anti-ThCr2Si2-type Er2BiO2 was studied in GGA-PBEsol (remark: doubtful), where its D(E) averaged from about 0.2 eV below to about 0.2 eV above E_F equals 2.684 states/eV per atom.
tetragonal BaCaRu2O6 (barium calcium ruthenium oxide) [#121] was studied in GGA-PBE, where its D(E) averaged from about 0.2 eV below to about 0.2 eV above E_F equals 0.434 states/eV per atom, its spin polarisation of the electronic states near the Fermi level equals -45.65 % and its highest spin magnetic moment among all atomic sites equals 1.325 μ_B.
Within rev-vdW-DF2, trigonal B1 In1 N1 P1 [#156] is found to have a D(E) averaged from about 0.2 eV below to about 0.2 eV above E_F of 0.223 states/eV per atom and a mean Fermi speed of 9.028 10⁵ m/s.
CuPt-ordered In0.5Ga0.5Sb [#160] was studied in GGA-PBEsol, where its D(E) averaged from about 0.2 eV below to about 0.2 eV above E_F equals 0.027 states/eV per atom.
Within AM05, InAuSb2 [C2/m] is found to have a D(E) averaged from about 0.2 eV below to about 0.2 eV above E_F of 0.454 states/eV per atom.
Within LDA, tetragonal ordered Hf0.5Ti0.5N [#123] is found to have a D(E) averaged from about 0.2 eV below to about 0.2 eV above E_F of 0.396 states/eV per atom and a mean Fermi speed of 7.575 10⁵ m/s.
Within r2SCAN+rVV10, rhombohedral intermetallic Pt3NiAl4 [#146] (remark: doubtful) is found to have a D(E) averaged from about 0.2 eV below to about 0.2 eV above E_F of 0.177 states/eV per atom.
Within r²SCAN, fcc Ir is found to have a D(E) averaged from about 0.2 eV below to about 0.2 eV above E_F of 0.888 states/eV per atom.